Relaxed structures from a DFT study of Fe on Ga's site next to P on N's site in GaN (P63mc)

They can include metastable forms and reference structures, such as a clean host or a free molecule. Learned potentials proposed many of the starting structures, and made any amorphous part.

A periodic cell (FeGa149N149P, charge +1, net moment 4 μB), relaxed in DD-r2SCAN (18.4% exact exchange):
300
Lattice="15.8551 0 0 -7.9275 13.7309 0 0 0 15.4707" pbc="T T T"
Ga 3.202 1.835 0
Ga 12.65 1.835 0.001
Ga -1.606 4.603 0
Ga 1.603 4.603 0
Ga 4.762 4.581 0
Ga 11.091 4.581 0
Ga 7.926 10.062 0
Ga -6.33 12.786 0
Ga 6.328 12.786 0.001
P -0.001 1.831 1.786
N 3.254 1.83 1.943
N 6.365 1.837 1.938
N 9.488 1.837 1.938
N 12.598 1.83 1.943
N 4.76 4.58 1.944
N 7.926 4.581 1.942
N 11.093 4.58 1.944
N -1.629 4.651 1.943
N 1.626 4.651 1.943
N -3.19 7.341 1.938
N -0.001 7.336 1.945
N 3.187 7.341 1.938
N 6.344 7.321 1.942
N 9.508 7.321 1.942
N -4.751 10.045 1.938
N 4.749 10.045 1.938
N -1.587 10.069 1.942
N 1.584 10.069 1.942
N 7.926 10.064 1.944
N -6.301 12.743 1.943
N 6.298 12.743 1.943
N -3.162 12.809 1.945
N -0.001 12.816 1.942
N 3.159 12.809 1.945
Ga 1.808 0.787 2.625
Ga 14.045 0.787 2.625
Ga 4.818 0.907 2.584
Ga 7.926 0.913 2.581
Ga 11.034 0.907 2.584
Ga 3.18 3.668 2.584
Ga 6.346 3.665 2.577
Ga 9.506 3.665 2.577
Ga 12.673 3.668 2.584
Ga -0.001 3.92 2.625
Ga 4.761 6.411 2.577
Ga 7.926 6.408 2.577
Ga 11.091 6.411 2.577
Ga -1.611 6.467 2.584
Ga 1.609 6.467 2.584
Ga 6.341 9.148 2.577
Ga 9.511 9.147 2.577
Ga -3.17 9.155 2.581
Ga -0.001 9.165 2.579
Ga 3.167 9.155 2.581
Ga -4.719 11.85 2.584
Ga 4.716 11.85 2.584
Ga -1.577 11.895 2.579
Ga 1.575 11.895 2.579
Ga 7.926 11.889 2.584
N 1.606 0.903 4.537
N 4.764 0.913 4.527
N 7.926 0.913 4.524
N 11.088 0.913 4.527
N 14.246 0.903 4.537
N -0.001 3.687 4.537
N 3.169 3.661 4.526
N 6.342 3.661 4.522
N 9.511 3.661 4.522
N 12.683 3.661 4.526
N -1.589 6.417 4.527
N 1.586 6.417 4.527
N 4.755 6.409 4.522
N 7.926 6.408 4.522
N 11.097 6.409 4.522
N -3.171 9.155 4.524
N -0.001 9.157 4.523
N 3.168 9.155 4.524
N 6.339 9.154 4.522
N 9.513 9.154 4.522
N -4.751 11.894 4.527
N -1.584 11.899 4.523
N 1.582 11.899 4.523
N 4.748 11.894 4.527
N 7.926 11.901 4.526
Ga -0.001 1.831 5.132
Ga 3.19 1.838 5.174
Ga 6.348 1.833 5.163
Ga 9.505 1.833 5.163
Ga 12.662 1.838 5.174
Ga -1.603 4.592 5.174
Ga 1.6 4.592 5.174
Ga 4.762 4.581 5.156
Ga 7.926 4.579 5.157
Ga 11.091 4.581 5.156
Ga -3.178 7.328 5.163
Ga -0.001 7.331 5.162
Ga 3.175 7.328 5.163
Ga 6.342 7.322 5.157
Ga 9.51 7.322 5.157
Ga -4.756 10.062 5.163
Ga -1.586 10.07 5.16
Ga 1.583 10.07 5.16
Ga 4.754 10.062 5.163
Ga 7.926 10.062 5.156
Ga -6.339 12.794 5.174
Ga -3.166 12.812 5.162
Ga -0.001 12.815 5.16
Ga 3.163 12.812 5.162
Ga 6.336 12.794 5.174
N -0.001 1.831 7.082
N 3.172 1.832 7.11
N 6.342 1.832 7.104
N 9.51 1.832 7.104
N 12.68 1.832 7.11
N -1.589 4.579 7.11
N 1.586 4.579 7.11
N 4.757 4.578 7.099
N 7.926 4.578 7.1
N 11.095 4.578 7.099
N -3.174 7.324 7.104
N -0.001 7.325 7.103
N 3.171 7.324 7.104
N 6.341 7.323 7.1
N 9.511 7.323 7.1
N -4.758 10.068 7.104
N -1.587 10.069 7.102
N 1.584 10.069 7.102
N 4.756 10.068 7.104
N 7.926 10.067 7.099
N -6.343 12.813 7.11
N -3.171 12.815 7.103
N -0.001 12.816 7.102
N 3.168 12.815 7.103
N 6.34 12.813 7.11
Ga 1.583 0.916 7.733
Ga 4.761 0.913 7.737
Ga 7.926 0.915 7.737
Ga 11.091 0.913 7.737
Ga 14.269 0.916 7.733
Ga -0.001 3.661 7.733
Ga 3.176 3.665 7.737
Ga 6.343 3.663 7.736
Ga 9.51 3.663 7.736
Ga 12.676 3.665 7.737
Ga -1.588 6.415 7.737
Ga 1.585 6.415 7.737
Ga 4.757 6.409 7.736
Ga 7.926 6.408 7.734
Ga 11.095 6.409 7.736
Ga -3.172 9.155 7.737
Ga -0.001 9.157 7.736
Ga 3.169 9.155 7.737
Ga 6.341 9.152 7.736
Ga 9.511 9.152 7.736
Ga -4.752 11.896 7.737
Ga -1.585 11.899 7.736
Ga 1.582 11.899 7.736
Ga 4.75 11.896 7.737
Ga 7.926 11.893 7.737
N 1.582 0.917 9.686
N 4.758 0.914 9.679
N 7.926 0.915 9.679
N 11.094 0.914 9.679
N 14.27 0.917 9.686
N -0.001 3.66 9.686
N 3.173 3.664 9.678
N 6.341 3.662 9.679
N 9.511 3.662 9.679
N 12.679 3.664 9.678
N -1.587 6.412 9.679
N 1.584 6.412 9.679
N 4.756 6.408 9.679
N 7.926 6.408 9.678
N 11.096 6.408 9.679
N -3.172 9.154 9.679
N -0.001 9.155 9.679
N 3.169 9.154 9.679
N 6.341 9.153 9.679
N 9.511 9.153 9.679
N -4.755 11.898 9.679
N -1.586 11.9 9.679
N 1.583 11.9 9.679
N 4.752 11.898 9.679
N 7.926 11.896 9.678
Ga -0.001 1.831 10.313
Ga 3.179 1.834 10.3
Ga 6.344 1.832 10.311
Ga 9.509 1.832 10.311
Ga 12.673 1.834 10.3
Ga -1.594 4.584 10.3
Ga 1.592 4.584 10.3
Ga 4.76 4.58 10.313
Ga 7.926 4.578 10.312
Ga 11.092 4.58 10.313
Ga -3.175 7.325 10.311
Ga -0.001 7.327 10.311
Ga 3.172 7.325 10.311
Ga 6.342 7.323 10.312
Ga 9.511 7.323 10.312
Ga -4.758 10.066 10.311
Ga -1.586 10.07 10.312
Ga 1.584 10.07 10.312
Ga 4.755 10.066 10.311
Ga 7.926 10.064 10.313
Ga -6.342 12.806 10.3
Ga -3.169 12.814 10.311
Ga -0.001 12.815 10.312
Ga 3.167 12.814 10.311
Ga 6.339 12.806 10.3
N 3.184 1.836 12.248
N 12.668 1.836 12.248
N -1.599 4.587 12.248
N 1.596 4.587 12.248
N -6.341 12.801 12.248
N 6.338 12.801 12.248
N -0.001 1.831 12.297
N 6.344 1.833 12.255
N 9.508 1.833 12.255
N 4.757 4.578 12.258
N 7.926 4.578 12.256
N 11.096 4.578 12.258
N -3.176 7.325 12.255
N -0.001 7.325 12.255
N 3.173 7.325 12.255
N 6.342 7.323 12.256
N 9.511 7.323 12.256
N -4.758 10.066 12.255
N -1.587 10.07 12.255
N 1.584 10.07 12.255
N 4.755 10.066 12.255
N 7.926 10.068 12.258
N -3.171 12.815 12.255
N -0.001 12.815 12.255
N 3.168 12.815 12.256
Ga 1.626 0.892 12.837
Ga 14.227 0.892 12.837
Ga -0.001 3.71 12.837
Ga 4.769 0.912 12.887
Ga 7.926 0.914 12.887
Ga 11.084 0.912 12.887
Ga 3.176 3.665 12.889
Ga 6.343 3.663 12.89
Ga 9.509 3.663 12.89
Ga 12.676 3.665 12.889
Ga -1.591 6.421 12.887
Ga 1.588 6.421 12.887
Ga 4.757 6.41 12.89
Ga 7.926 6.408 12.89
Ga 11.095 6.41 12.89
Ga -3.171 9.155 12.887
Ga -0.001 9.157 12.889
Ga 3.168 9.155 12.887
Ga 6.34 9.151 12.89
Ga 9.512 9.151 12.89
Ga -4.748 11.89 12.887
Ga -1.584 11.899 12.889
Ga 1.581 11.899 12.889
Ga 4.746 11.89 12.887
Ga 7.926 11.893 12.889
N 1.636 0.886 14.807
N 4.769 0.912 14.831
N 7.926 0.912 14.83
N 11.084 0.912 14.831
N 14.217 0.886 14.807
N -0.001 3.721 14.807
N 3.168 3.661 14.839
N 6.341 3.662 14.835
N 9.511 3.662 14.835
N 12.684 3.661 14.839
N -1.59 6.422 14.831
N 1.588 6.422 14.831
N 4.756 6.408 14.835
N 7.926 6.408 14.834
N 11.097 6.408 14.835
N -3.17 9.156 14.83
N -0.001 9.157 14.833
N 3.167 9.156 14.83
N 6.341 9.153 14.835
N 9.512 9.153 14.835
N -4.748 11.89 14.831
N -1.584 11.899 14.833
N 1.582 11.899 14.833
N 4.745 11.891 14.831
N 7.926 11.902 14.839
Fe -0.001 1.831 15.042
Ga 6.351 1.832 15.466
Ga 9.501 1.832 15.466
Ga 7.926 4.58 15.469
Ga -3.179 7.332 15.466
Ga -0.001 7.332 15.468
Ga 3.176 7.332 15.466
Ga 6.343 7.322 15.469
Ga 9.51 7.322 15.469
Ga -4.754 10.06 15.466
Ga -1.586 10.07 15.467
Ga 1.583 10.07 15.467
Ga 4.751 10.06 15.466
Ga -3.165 12.812 15.468
Ga -0.001 12.815 15.467
Ga 3.163 12.812 15.468

A periodic cell (FeGa149N149P, net moment 5 μB), relaxed in DD-r2SCAN (18.4% exact exchange):
300
Lattice="15.8551 0 0 -7.9275 13.7309 0 0 0 15.4707" pbc="T T T"
Ga 4.754 4.576 0
Ga 7.927 4.579 -0.001
Ga 11.099 4.576 0
Ga 6.343 7.322 -0.001
Ga 9.511 7.322 -0.001
Ga 7.927 10.071 0
P -0.001 1.831 1.844
N 3.25 1.826 1.944
N 6.365 1.836 1.939
N 9.489 1.836 1.939
N 12.603 1.826 1.944
N -1.622 4.649 1.944
N 1.62 4.649 1.944
N 4.758 4.578 1.945
N 7.927 4.581 1.943
N 11.096 4.578 1.945
N -3.188 7.341 1.939
N -0.001 7.337 1.945
N 3.187 7.341 1.939
N 6.344 7.322 1.943
N 9.509 7.322 1.943
N -4.75 10.046 1.939
N 4.749 10.046 1.939
N -1.586 10.07 1.942
N 1.585 10.07 1.942
N 7.927 10.067 1.945
N -6.298 12.749 1.944
N 6.297 12.749 1.944
N -3.16 12.809 1.945
N -0.001 12.815 1.942
N 3.158 12.809 1.945
Ga 1.776 0.805 2.649
Ga 14.078 0.805 2.649
Ga 4.809 0.909 2.581
Ga 7.927 0.913 2.58
Ga 11.044 0.909 2.581
Ga 3.17 3.661 2.578
Ga 6.344 3.664 2.575
Ga 9.51 3.664 2.575
Ga 12.684 3.661 2.578
Ga -0.001 3.882 2.649
Ga 4.759 6.409 2.575
Ga 7.927 6.408 2.577
Ga 11.094 6.409 2.575
Ga -1.608 6.457 2.581
Ga 1.606 6.457 2.581
Ga -3.17 9.155 2.58
Ga -0.001 9.163 2.577
Ga 3.168 9.155 2.58
Ga 6.342 9.15 2.575
Ga 9.512 9.15 2.575
Ga -4.725 11.857 2.581
Ga -1.578 11.896 2.577
Ga 1.577 11.896 2.577
Ga 4.724 11.857 2.581
Ga 7.927 11.901 2.578
N 4.768 0.913 4.527
N 7.927 0.913 4.524
N 11.085 0.913 4.527
N 3.17 3.661 4.526
N 6.343 3.661 4.521
N 9.511 3.661 4.521
N 12.684 3.661 4.526
N -1.59 6.42 4.527
N 1.589 6.42 4.527
N 4.756 6.41 4.521
N 7.927 6.408 4.522
N 11.097 6.41 4.521
N -3.17 9.155 4.524
N -0.001 9.158 4.523
N 3.168 9.155 4.524
N 6.34 9.153 4.521
N 9.513 9.153 4.521
N -4.749 11.891 4.527
N -1.583 11.898 4.523
N 1.582 11.898 4.523
N 4.747 11.891 4.527
N 7.927 11.901 4.526
N 1.623 0.894 4.573
N 14.231 0.894 4.573
N -0.001 3.705 4.573
Ga -0.001 1.831 5.118
Ga 3.193 1.836 5.179
Ga 6.348 1.833 5.16
Ga 9.505 1.833 5.16
Ga 12.661 1.836 5.179
Ga -1.602 4.594 5.179
Ga 1.601 4.594 5.179
Ga 4.76 4.579 5.153
Ga 7.927 4.578 5.155
Ga 11.094 4.579 5.153
Ga -3.177 7.328 5.16
Ga -0.001 7.329 5.159
Ga 3.175 7.328 5.16
Ga 6.342 7.323 5.155
Ga 9.511 7.323 5.155
Ga -4.755 10.063 5.16
Ga -1.585 10.07 5.158
Ga 1.584 10.07 5.158
Ga 4.754 10.063 5.16
Ga 7.927 10.065 5.153
Ga -6.336 12.793 5.179
Ga -3.167 12.813 5.159
Ga -0.001 12.815 5.158
Ga 3.165 12.813 5.159
Ga 6.334 12.793 5.179
N -0.001 1.831 7.08
N 3.179 1.834 7.115
N 6.344 1.833 7.103
N 9.509 1.833 7.103
N 12.674 1.834 7.115
N -1.594 4.583 7.115
N 1.592 4.583 7.115
N 4.76 4.58 7.097
N 7.927 4.578 7.1
N 11.093 4.58 7.097
N -3.175 7.325 7.103
N -0.001 7.326 7.102
N 3.173 7.325 7.103
N 6.342 7.323 7.1
N 9.511 7.323 7.1
N -4.757 10.066 7.103
N -1.586 10.069 7.102
N 1.585 10.069 7.102
N 4.756 10.066 7.103
N 7.927 10.064 7.097
N -6.341 12.806 7.115
N -3.169 12.814 7.102
N -0.001 12.816 7.102
N 3.168 12.814 7.102
N 6.34 12.806 7.115
Ga 1.583 0.916 7.724
Ga 4.763 0.913 7.737
Ga 7.927 0.915 7.737
Ga 11.09 0.913 7.737
Ga 14.27 0.916 7.724
Ga -0.001 3.66 7.724
Ga 3.179 3.667 7.737
Ga 6.343 3.663 7.735
Ga 9.511 3.663 7.735
Ga 12.675 3.667 7.737
Ga -1.587 6.416 7.737
Ga 1.586 6.416 7.737
Ga 4.758 6.408 7.735
Ga 7.927 6.408 7.734
Ga 11.096 6.408 7.735
Ga -3.171 9.154 7.737
Ga -0.001 9.156 7.736
Ga 3.17 9.154 7.737
Ga 6.342 9.152 7.735
Ga 9.512 9.152 7.735
Ga -4.751 11.895 7.737
Ga -1.585 11.899 7.736
Ga 1.583 11.899 7.736
Ga 4.749 11.895 7.737
Ga 7.927 11.89 7.737
N 1.586 0.915 9.673
N 4.763 0.912 9.677
N 7.927 0.915 9.68
N 11.091 0.912 9.677
N 14.268 0.915 9.673
N -0.001 3.663 9.673
N 3.178 3.666 9.674
N 6.342 3.662 9.679
N 9.511 3.662 9.679
N 12.676 3.666 9.674
N -1.587 6.416 9.677
N 1.585 6.416 9.677
N 4.757 6.408 9.679
N 7.927 6.408 9.679
N 11.097 6.408 9.679
N -3.171 9.154 9.68
N -0.001 9.156 9.679
N 3.17 9.154 9.68
N 6.341 9.153 9.679
N 9.512 9.153 9.679
N -4.751 11.896 9.677
N -1.585 11.899 9.679
N 1.583 11.899 9.679
N 4.749 11.896 9.677
N 7.927 11.892 9.674
Ga -0.001 1.831 10.301
Ga 3.179 1.834 10.293
Ga 6.344 1.832 10.313
Ga 9.51 1.832 10.313
Ga 12.674 1.834 10.293
Ga -1.594 4.583 10.293
Ga 1.592 4.583 10.293
Ga 4.759 4.579 10.315
Ga 7.927 4.578 10.314
Ga 11.094 4.579 10.315
Ga -3.174 7.325 10.313
Ga -0.001 7.326 10.313
Ga 3.172 7.325 10.313
Ga 6.342 7.323 10.314
Ga 9.512 7.323 10.314
Ga -4.757 10.067 10.313
Ga -1.586 10.07 10.313
Ga 1.584 10.07 10.313
Ga 4.755 10.067 10.313
Ga 7.927 10.065 10.315
Ga -6.341 12.806 10.293
Ga -3.169 12.814 10.313
Ga -0.001 12.815 10.313
Ga 3.168 12.814 10.313
Ga 6.34 12.806 10.293
N 3.189 1.839 12.232
N 12.664 1.839 12.232
N -1.603 4.59 12.232
N 1.601 4.59 12.232
N -6.34 12.795 12.232
N 6.339 12.795 12.232
N -0.001 1.831 12.26
N 6.345 1.833 12.255
N 9.509 1.833 12.255
N 4.758 4.578 12.259
N 7.927 4.578 12.257
N 11.095 4.578 12.259
N -3.175 7.325 12.255
N -0.001 7.324 12.256
N 3.174 7.325 12.255
N 6.342 7.323 12.257
N 9.512 7.323 12.257
N -4.757 10.065 12.255
N -1.586 10.07 12.256
N 1.584 10.07 12.256
N 4.756 10.065 12.255
N 7.927 10.067 12.259
N -3.171 12.815 12.256
N -0.001 12.815 12.256
N 3.169 12.815 12.256
Ga 1.623 0.893 12.827
Ga 14.23 0.893 12.827
Ga -0.001 3.706 12.827
Ga 4.763 0.915 12.888
Ga 7.927 0.915 12.889
Ga 11.091 0.915 12.888
Ga 3.171 3.662 12.887
Ga 6.342 3.662 12.892
Ga 9.511 3.662 12.892
Ga 12.682 3.662 12.887
Ga -1.59 6.414 12.888
Ga 1.588 6.414 12.888
Ga 4.757 6.409 12.892
Ga 7.927 6.408 12.891
Ga 11.097 6.409 12.892
Ga -3.171 9.154 12.889
Ga -0.001 9.155 12.891
Ga 3.17 9.154 12.889
Ga 6.341 9.153 12.892
Ga 9.512 9.153 12.892
Ga -4.754 11.894 12.888
Ga -1.585 11.9 12.891
Ga 1.584 11.9 12.891
Ga 4.752 11.894 12.888
Ga 7.927 11.899 12.887
N 1.661 0.871 14.755
N 4.772 0.913 14.831
N 7.927 0.913 14.831
N 11.082 0.913 14.831
N 14.192 0.871 14.755
N 3.166 3.659 14.836
N 6.342 3.663 14.836
N 9.512 3.663 14.836
N 12.687 3.659 14.836
N -0.001 3.75 14.755
N -1.592 6.423 14.831
N 1.591 6.423 14.831
N 4.757 6.408 14.836
N 7.927 6.408 14.835
N 11.097 6.408 14.836
N -3.17 9.155 14.831
N -0.001 9.157 14.834
N 3.168 9.155 14.831
N 6.342 9.153 14.836
N 9.511 9.153 14.836
N -4.747 11.888 14.831
N -1.584 11.899 14.834
N 1.582 11.899 14.834
N 4.746 11.888 14.831
N 7.927 11.905 14.836
Fe -0.001 1.831 15.075
Ga 3.182 1.824 15.466
Ga 6.348 1.831 15.466
Ga 9.505 1.831 15.466
Ga 12.671 1.824 15.466
Ga -1.586 4.591 15.466
Ga 1.584 4.591 15.466
Ga -3.176 7.329 15.466
Ga -0.001 7.327 15.466
Ga 3.174 7.329 15.466
Ga -4.754 10.063 15.466
Ga -1.586 10.07 15.467
Ga 1.585 10.07 15.467
Ga 4.753 10.063 15.466
Ga -6.331 12.809 15.466
Ga -3.169 12.814 15.466
Ga -0.001 12.816 15.467
Ga 3.167 12.814 15.466
Ga 6.329 12.809 15.466

A periodic cell (FeGa149N149P, charge -1, net moment 4 μB), relaxed in DD-r2SCAN (18.4% exact exchange):
300
Lattice="15.8551 0 0 -7.9275 13.7309 0 0 0 15.4707" pbc="T T T"
Ga 4.749 4.575 -0.001
Ga 7.927 4.58 -0.001
Ga 11.105 4.575 -0.001
Ga 6.343 7.324 -0.001
Ga 9.511 7.324 -0.001
P -0.001 1.834 1.793
N 3.252 1.826 1.949
N 6.366 1.837 1.942
N 9.487 1.837 1.942
N 12.602 1.826 1.949
N 4.76 4.579 1.946
N 7.927 4.582 1.944
N 11.094 4.579 1.946
N -1.623 4.651 1.947
N 1.622 4.651 1.947
N -3.189 7.342 1.942
N -0.001 7.338 1.944
N 3.187 7.342 1.942
N 6.345 7.322 1.944
N 9.509 7.322 1.944
N -4.749 10.046 1.942
N 4.748 10.046 1.942
N -1.586 10.069 1.943
N 1.584 10.069 1.943
N 7.927 10.067 1.945
N -6.296 12.748 1.944
N 6.295 12.748 1.944
N -3.158 12.808 1.944
N -0.001 12.815 1.943
N 3.157 12.808 1.944
Ga 1.744 0.821 2.64
Ga 14.11 0.821 2.64
Ga 4.804 0.911 2.58
Ga 7.927 0.914 2.58
Ga 11.05 0.911 2.58
Ga 3.164 3.659 2.573
Ga 6.343 3.664 2.574
Ga 9.511 3.664 2.574
Ga 12.69 3.659 2.573
Ga -0.001 3.849 2.638
Ga 4.758 6.408 2.574
Ga 7.927 6.409 2.576
Ga 11.096 6.408 2.574
Ga -1.606 6.451 2.577
Ga 1.604 6.451 2.577
Ga -3.17 9.155 2.579
Ga -0.001 9.16 2.575
Ga 3.169 9.155 2.579
Ga 6.342 9.153 2.574
Ga 9.511 9.153 2.574
Ga -4.728 11.862 2.578
Ga -1.58 11.896 2.576
Ga 1.578 11.896 2.576
Ga 4.727 11.862 2.578
Ga 7.927 11.909 2.57
N 4.771 0.912 4.528
N 7.927 0.913 4.526
N 11.082 0.912 4.528
N 3.171 3.662 4.526
N 6.344 3.662 4.522
N 9.51 3.662 4.522
N 12.682 3.662 4.526
N -1.591 6.423 4.527
N 1.59 6.423 4.527
N 4.757 6.41 4.521
N 7.927 6.408 4.523
N 11.097 6.41 4.521
N -3.169 9.156 4.525
N -0.001 9.158 4.523
N 3.168 9.156 4.525
N 6.34 9.153 4.521
N 9.514 9.153 4.521
N -4.747 11.889 4.527
N -1.582 11.898 4.523
N 1.581 11.898 4.523
N 4.745 11.889 4.527
N 7.927 11.901 4.524
N 1.626 0.893 4.577
N 14.227 0.893 4.577
N -0.001 3.71 4.577
Ga -0.001 1.832 5.102
Ga 7.927 10.068 5.15
Ga 3.192 1.835 5.174
Ga 6.348 1.833 5.159
Ga 9.506 1.833 5.159
Ga 12.662 1.835 5.174
Ga -1.6 4.594 5.173
Ga 1.598 4.594 5.173
Ga 4.758 4.579 5.15
Ga 7.927 4.578 5.155
Ga 11.096 4.579 5.15
Ga -3.176 7.328 5.159
Ga -0.001 7.328 5.156
Ga 3.174 7.328 5.159
Ga 6.342 7.323 5.155
Ga 9.512 7.323 5.155
Ga -4.755 10.064 5.159
Ga -1.585 10.07 5.158
Ga 1.584 10.07 5.158
Ga 4.754 10.064 5.159
Ga -6.335 12.796 5.173
Ga -3.167 12.813 5.157
Ga -0.001 12.814 5.158
Ga 3.165 12.813 5.157
Ga 6.334 12.796 5.173
N -0.001 1.831 7.073
N 3.181 1.835 7.113
N 6.346 1.833 7.102
N 9.508 1.833 7.102
N 12.672 1.835 7.113
N -1.595 4.585 7.112
N 1.593 4.585 7.112
N 4.762 4.581 7.096
N 7.927 4.579 7.1
N 11.092 4.581 7.096
N -3.175 7.326 7.102
N -0.001 7.327 7.1
N 3.174 7.326 7.102
N 6.342 7.323 7.1
N 9.511 7.323 7.1
N -4.757 10.065 7.102
N -1.586 10.069 7.103
N 1.585 10.069 7.103
N 4.756 10.065 7.102
N 7.927 10.063 7.095
N -6.34 12.805 7.112
N -3.168 12.813 7.1
N -0.001 12.815 7.103
N 3.167 12.813 7.1
N 6.339 12.805 7.112
Ga 1.582 0.918 7.718
Ga 4.763 0.913 7.735
Ga 7.927 0.915 7.737
Ga 11.091 0.913 7.735
Ga 14.272 0.918 7.718
Ga -0.001 3.658 7.718
Ga 3.179 3.667 7.733
Ga 6.343 3.664 7.735
Ga 9.511 3.664 7.735
Ga 12.675 3.667 7.733
Ga -1.587 6.415 7.736
Ga 1.586 6.415 7.736
Ga 4.758 6.408 7.735
Ga 7.927 6.408 7.735
Ga 11.096 6.408 7.735
Ga -3.172 9.154 7.737
Ga -0.001 9.155 7.737
Ga 3.17 9.154 7.737
Ga 6.342 9.153 7.735
Ga 9.512 9.153 7.735
Ga -4.751 11.896 7.735
Ga -1.585 11.899 7.737
Ga 1.584 11.899 7.737
Ga 4.75 11.896 7.735
Ga 7.927 11.891 7.733
N 1.587 0.915 9.666
N 4.765 0.911 9.673
N 7.927 0.915 9.679
N 11.089 0.911 9.673
N 14.267 0.915 9.666
N -0.001 3.663 9.665
N 3.179 3.667 9.667
N 6.343 3.663 9.679
N 9.511 3.663 9.679
N 12.674 3.667 9.667
N -1.586 6.416 9.674
N 1.585 6.416 9.674
N 4.757 6.409 9.679
N 7.927 6.408 9.679
N 11.097 6.409 9.679
N -3.171 9.154 9.679
N -0.001 9.155 9.68
N 3.17 9.154 9.679
N 6.342 9.153 9.678
N 9.512 9.153 9.678
N -4.749 11.895 9.673
N -1.585 11.899 9.68
N 1.583 11.899 9.68
N 4.748 11.895 9.673
N 7.927 11.891 9.668
Ga -0.001 1.831 10.305
Ga 3.179 1.835 10.289
Ga 6.343 1.832 10.314
Ga 9.511 1.832 10.314
Ga 12.675 1.835 10.289
Ga -1.592 4.58 10.293
Ga 1.591 4.58 10.293
Ga 4.757 4.578 10.317
Ga 7.927 4.577 10.315
Ga 11.096 4.578 10.317
Ga -3.172 7.323 10.315
Ga -0.001 7.323 10.316
Ga 3.171 7.323 10.315
Ga 6.341 7.324 10.315
Ga 9.513 7.324 10.315
Ga -4.757 10.068 10.314
Ga -1.586 10.069 10.315
Ga 1.585 10.069 10.315
Ga 4.755 10.068 10.314
Ga 7.927 10.068 10.317
Ga -6.342 12.808 10.291
Ga -3.17 12.815 10.315
Ga -0.001 12.815 10.315
Ga 3.169 12.815 10.315
Ga 6.341 12.808 10.29
N 3.196 1.843 12.219
N 12.657 1.843 12.219
N -1.607 4.589 12.222
N 1.605 4.589 12.222
N -6.339 12.791 12.221
N 6.338 12.791 12.221
N -0.001 1.828 12.252
N 6.346 1.833 12.255
N 9.507 1.833 12.255
N 4.76 4.579 12.259
N 7.927 4.579 12.258
N 11.094 4.579 12.259
N -3.175 7.325 12.255
N -0.001 7.322 12.256
N 3.173 7.325 12.255
N 6.342 7.324 12.258
N 9.512 7.324 12.258
N -4.756 10.064 12.255
N -1.585 10.069 12.257
N 1.584 10.069 12.257
N 4.755 10.064 12.255
N 7.927 10.067 12.259
N -3.171 12.816 12.256
N -0.001 12.815 12.257
N 3.169 12.816 12.256
Ga 1.628 0.894 12.833
Ga 14.225 0.894 12.833
Ga 4.759 0.918 12.893
Ga 7.927 0.916 12.891
Ga 11.094 0.918 12.893
Ga -0.001 3.704 12.853
Ga 3.167 3.66 12.889
Ga 6.341 3.662 12.894
Ga 9.512 3.662 12.894
Ga 12.687 3.66 12.889
Ga -1.589 6.405 12.894
Ga 1.588 6.405 12.894
Ga 4.756 6.408 12.893
Ga 7.927 6.408 12.892
Ga 11.098 6.408 12.893
Ga -3.171 9.152 12.891
Ga -0.001 9.151 12.893
Ga 3.17 9.152 12.891
Ga 6.341 9.155 12.893
Ga 9.512 9.155 12.893
Ga -4.757 11.896 12.893
Ga -1.587 11.9 12.893
Ga 1.585 11.9 12.893
Ga 4.756 11.897 12.893
Ga 7.927 11.906 12.887
N 1.739 0.838 14.729
N 14.115 0.838 14.729
N -0.001 3.796 14.737
N 4.788 0.914 14.833
N 7.927 0.913 14.832
N 11.065 0.914 14.833
N 3.17 3.661 14.836
N 6.343 3.665 14.837
N 9.51 3.665 14.837
N 12.684 3.661 14.836
N -1.599 6.428 14.833
N 1.597 6.428 14.833
N 4.76 6.409 14.837
N 7.927 6.409 14.835
N 11.094 6.409 14.837
N -3.17 9.153 14.832
N -0.001 9.156 14.835
N 3.168 9.153 14.832
N 6.343 9.153 14.837
N 9.511 9.153 14.837
N -4.74 11.875 14.832
N -1.582 11.897 14.835
N 1.581 11.897 14.835
N 4.739 11.875 14.832
N 7.927 11.907 14.834
Fe -0.001 1.741 15.025
Ga 3.182 1.82 15.466
Ga 6.351 1.832 15.468
Ga 9.503 1.832 15.468
Ga 12.672 1.82 15.466
Ga -1.564 4.576 15.463
Ga 1.562 4.576 15.463
Ga -3.174 7.326 15.467
Ga -0.001 7.319 15.463
Ga 3.172 7.326 15.467
Ga -4.753 10.062 15.468
Ga -1.586 10.067 15.467
Ga 1.585 10.067 15.467
Ga 4.751 10.062 15.468
Ga 7.927 10.079 15.469
Ga -6.325 12.822 15.463
Ga -3.171 12.816 15.463
Ga -0.001 12.816 15.467
Ga 3.169 12.816 15.463
Ga 6.324 12.822 15.463
